Simulation summary

[r²SCAN] Y₂CoGaC (P4/mmm): Y 4d projected DOS at the Fermi level (states/eV per Y atom) = 0.53, Co 3d projected DOS at the Fermi level (states/eV per Co atom) = 0.74, Ga 4s projected DOS at the Fermi level (states/eV per Ga atom) = 0.056, Ga 4p projected DOS at the Fermi level (states/eV per Ga atom) = 0.40, C 2p projected DOS at the Fermi level (states/eV per C atom) = 0.17
[r²SCAN] CaLa₂Pd (Cmcm): Ca 3d projected DOS at the Fermi level (states/eV per Ca atom) = 0.41, La 5d projected DOS at the Fermi level (states/eV per La atom) = 1.15, La 4f projected DOS at the Fermi level (states/eV per La atom) = 0.096, Pd 4d projected DOS at the Fermi level (states/eV per Pd atom) = 0.10
[r²SCAN] Ca₆PdIn₅ (Immm): Ca 3d projected DOS at the Fermi level (states/eV per Ca atom) = 0.37, Pd 4d projected DOS at the Fermi level (states/eV per Pd atom) = 0.22, In 5s projected DOS at the Fermi level (states/eV per In atom) = 0.054, In 5p projected DOS at the Fermi level (states/eV per In atom) = 0.61
[r²SCAN] SrNi3Ga2 (P6/mmm): Sr 4d projected DOS at the Fermi level (states/eV per Sr atom) = 0.12, Ni 3d projected DOS at the Fermi level (states/eV per Ni atom) = 0.25, Ga 4s projected DOS at the Fermi level (states/eV per Ga atom) = 0.032, Ga 4p projected DOS at the Fermi level (states/eV per Ga atom) = 0.22
[r²SCAN] HfZrTiNi₃PdAs₄ (Pm): As 4p projected DOS at the Fermi level (states/eV per As atom) = 0.065
[r²SCAN] U3Si2C2 (I4/mmm): U 6d projected DOS at the Fermi level (states/eV per U atom) = 0.19, U 5f projected DOS at the Fermi level (states/eV per U atom) = 0.97, Si 3p projected DOS at the Fermi level (states/eV per Si atom) = 0.089, C 2p projected DOS at the Fermi level (states/eV per C atom) = 0.051
[r²SCAN] LaYRh (P2₁/c): La 5d projected DOS at the Fermi level (states/eV per La atom) = 0.83, La 4f projected DOS at the Fermi level (states/eV per La atom) = 0.085, Y 4d projected DOS at the Fermi level (states/eV per Y atom) = 0.66, Rh 4d projected DOS at the Fermi level (states/eV per Rh atom) = 0.11
[r²SCAN] La₃PtCu₂In₃ (P6̄2m): La 5d projected DOS at the Fermi level (states/eV per La atom) = 0.92, La 4f projected DOS at the Fermi level (states/eV per La atom) = 0.092, Pt 5d projected DOS at the Fermi level (states/eV per Pt atom) = 0.19, Cu 3d projected DOS at the Fermi level (states/eV per Cu atom) = 0.075, In 5s projected DOS at the Fermi level (states/eV per In atom) = 0.021, In 5p projected DOS at the Fermi level (states/eV per In atom) = 0.59
[r²SCAN] CaLaPt2 (Fm-3m): Ca 3d projected DOS at the Fermi level (states/eV per Ca atom) = 0.22, La 5d projected DOS at the Fermi level (states/eV per La atom) = 0.74, La 4f projected DOS at the Fermi level (states/eV per La atom) = 0.051, Pt 5d projected DOS at the Fermi level (states/eV per Pt atom) = 0.15
[r²SCAN] Zr₆TiPd (I4/mmm): Zr 4d projected DOS at the Fermi level (states/eV per Zr atom) = 0.92, Ti 3d projected DOS at the Fermi level (states/eV per Ti atom) = 0.65, Pd 4d projected DOS at the Fermi level (states/eV per Pd atom) = 0.23
[r²SCAN] SrPt₂Zn₂ (I4/mmm): Sr 4d projected DOS at the Fermi level (states/eV per Sr atom) = 0.30, Pt 5d projected DOS at the Fermi level (states/eV per Pt atom) = 0.12, Zn 3d projected DOS at the Fermi level (states/eV per Zn atom) = 0.007
[r²SCAN] Ba2Zn4GaSn3 (P-4m2): Ba 5d projected DOS at the Fermi level (states/eV per Ba atom) = 0.31, Zn 3d projected DOS at the Fermi level (states/eV per Zn atom) = 0.011, Ga 4s projected DOS at the Fermi level (states/eV per Ga atom) = 0.099, Ga 4p projected DOS at the Fermi level (states/eV per Ga atom) = 0.50, Sn 5s projected DOS at the Fermi level (states/eV per Sn atom) = 0.025, Sn 5p projected DOS at the Fermi level (states/eV per Sn atom) = 0.43